Calculated properties

HISS gives a Si dangling bond (backed by three Si) near the interface of HfO2/SiO2 on Si(001) (0.6 Å into the Si from interface 4, the lower (001) face of Si against SiO2, total charge 0, reaction: Si• + H2 → Si-H + H) (remark: one path at one site in one model; the released atom ends up bonded, not free; an end point may not be fully relaxed; the path dips below its end; the same calculation in HSE06 missed its lab check) an energy of the final state with respect to the neutral dangling bond plus free H2 of 0.68 eV.
DFT-HSE06 predicts that a Si dangling bond (backed by three O) near the interface of SiO2 on Si(001) (model 4) (3.3 Å into the amorphous SiO2 from interface 1, total charge 0, reaction: Si• + H2 → Si-H + H) (remark: one path at one site in one model; the products have a lower arrangement; this method missed its lab check) has an energy of the final state with respect to the neutral dangling bond plus free H2 of 0.39 eV.
HISS predicts that a near-interface Ga dangling bond with three N back-bonds at Si3N4/GaN(1-100) (0.7 Å into the GaN from interface 1, total charge 0, reaction: Ga• + H2 → Ga-H + H) (remark: one path at one site in one model; the end was held apart, and is no minimum; not checked against measurements) has an energy of the final state with respect to the neutral dangling bond plus free H2 of 1.58 eV.
r2SCAN+rVV10 predicts that a near-interface Ga dangling bond with three As back-bonds at HfO2/GaAs(110) (1.0 Å into the GaAs from interface 1, the upper (110) face of GaAs against HfO2, total charge 0, reaction: Ga• + H2 → Ga-H + H) (remark: one path at one site in one model; the H2 is bound to the site; the released atom ends up bonded, not free; the products have a lower arrangement; not checked against measurements) has an energy of the final state with respect to the neutral dangling bond plus free H2 of 0.53 eV.
DFT-HSE06 gives a Ge dangling bond back-bonded to three Si atoms near the SiO2/relaxed Si0.75Ge0.25(001) interface (0.5 Å into the Si0.75Ge0.25 from interface 2, total charge 0, reaction: Ge• + H2 → Ge-H + H) (remark: one path at one site in one model; the end is hardly a minimum; this method missed its lab check) an energy of the final state with respect to the neutral dangling bond plus free H2 of 1.42 eV.
r2SCAN+rVV10 predicts that a dangling bond on an As atom back-bonded to one As, one Ga and one In, near the interface between Al2O3 and In0.5Ga0.5As(001) terminated by As (1.4 Å into the In0.5Ga0.5As from interface 2, the lower As-terminated (001) face of In0.5Ga0.5As against Al2O3, total charge 0, reaction: As• + H2 → As-H + H) (remark: one path at one site in one model; the released atom ends up bonded, not free; the end was held apart, and is no minimum; not checked against measurements) has an energy of the final state with respect to the neutral dangling bond plus free H2 of 0.40 eV.
r2SCAN+rVV10 predicts that the •Si≡N3 defect near the interface of Si3N4 on polar-face Al0.25Ga0.75N (1.0 Å into the amorphous Si3N4 from interface 2, the N face, (000-1), of Al0.25Ga0.75N against Si3N4, total charge 0, reaction: Si• + H2 → Si-H + H) (remark: one path at one site in one model; the products have a lower arrangement; not checked against measurements) has an energy of the final state with respect to the neutral dangling bond plus free H2 of 0.43 eV.
DFT-r2SCAN gives a Si_3≡C• defect near the interface of SiO2 on the polar faces of 4H-SiC (0.8 Å into the 4H-SiC from interface 2, the C face, (000-1), of 4H-SiC against SiO2, total charge 0, reaction: C• + H2 → C-H + H) (remark: one path at one site in one model; the products have a lower arrangement; the same calculation in HSE06 missed its lab check) an energy of the final state with respect to the neutral dangling bond plus free H2 of 0.41 eV.
r2SCAN+rVV10 gives a Ge dangling bond (backed by two O and one Ge) near the interface of GeO2 on Ge(001) (model 2) (1.1 Å into the amorphous GeO2 from interface 1, total charge 0, reaction: Ge• + H2 → Ge-H + H) (remark: one path at one site in one model; the products have a lower arrangement; not checked against measurements) an energy of the final state with respect to the neutral dangling bond plus free H2 of 1.23 eV.
r2SCAN+rVV10 gives an Al3≡N• dangling bond near the Al2O3/Al0.25Ga0.75N(0001) interface (1.1 Å into the Al0.25Ga0.75N from interface 2, the N face, (000-1), of Al0.25Ga0.75N against Al2O3, total charge 0, reaction: N• + H2 → N-H + H) (remark: one path at one site in one model; the H2 is bound to the site; the released atom ends up bonded, not free; not checked against measurements) an energy of the final state with respect to the neutral dangling bond plus free H2 of -0.28 eV and an E(separated products) − E(separated reactants) of -0.16 eV.
DFT-r2SCAN predicts that a Si dangling bond (backed by three Si) near the interface of Si2N2O on Si(001) (1.0 Å into the Si from interface 2, total charge 0, reaction: Si• + H2 → Si-H + H) (remark: one path at one site in one model; the released atom ends up bonded, not free; an end point may not be fully relaxed; the path dips below its end; the same calculation in HSE06 missed its lab check) has an energy of the final state with respect to the neutral dangling bond plus free H2 of 0.52 eV.
RPBE predicts that a threefold-coordinated Ge atom with one dangling bond and three Ge neighbours, near the interface between SiO2 and Ge(001) (1.1 Å into the Ge from interface 2, total charge 0, reaction: Ge• + H2 → Ge-H + H) (remark: one path at one site in one model; the end was held apart, and is no minimum; not checked against measurements) has an energy of the final state with respect to the neutral dangling bond plus free H2 of 1.84 eV.